Computed values

Task: estimate the r²SCAN+rVV10 result for MgMnRu4Ga2 (P4/mmm) (P = 5 GPa).
Answer: net magnetic moment 0.17 μB per atom